Calculated properties

Si(OEt)4 adsorbed on α-cristobalite SiO2(101) with 4.9 Si-CH3 per nm², coverage 0.61 per nm², intact; r2SCAN+rVV10; shortest nonbonded distance from adsorbate O to surface H: 2.40 Å
W(CO)$_{6}$ on AlN(0001) with the top Al atoms 75% NH$_{2}$- and 25% NH$_{3}$-covered, coverage 1.00 per nm², intact; r2SCAN+rVV10 (remark: the slab has an unscreened polarization field); shortest nonbonded distance from adsorbate O to surface H: 2.57 Å
N$_{2}$O adsorbed on β-Si$_{3}$N$_{4}$(0001) carrying 6.0 F atoms and 6.0 NH groups per square nanometre, coverage 0.67 per nm², intact; r2SCAN+rVV10; shortest nonbonded distance from adsorbate O to surface H: 2.32 Å; largest change in N-O bond length on adsorption: 0.003 Å; largest change in N-N bond length on adsorption: -0.002 Å
O$_{2}$ on amorphous Si$_{2}$N$_{2}$O with 1.7 NH$_{2}$/nm², 3.4 OH/nm² and 3.4 NH/nm², coverage 0.85 per nm², intact; r2SCAN+rVV10 (remark: one small patch, and a learned potential made the glass; the surface is metastable, as it has a lower form; at best metastable, as a reacted form is lower in r2SCAN+rVV10); shortest nonbonded distance from adsorbate O to surface H: 2.51 Å; largest change in O-O bond length on adsorption: 0.000 Å